{"formula": "Bi2Si3O9", "sg": "P6_3/m, #176", "case": "bismuth-site yttrium, 1 in 4", "xc": "r2SCAN+D3(BJ)", "substitution energy [eV]": -6.07}
{"formula": "LaAu2Ge2", "sg": "I4/mmm, #139", "case": "gold-site nickel, 1 in 10", "xc": "r2SCAN+rVV10", "substitution energy [eV]": -0.11}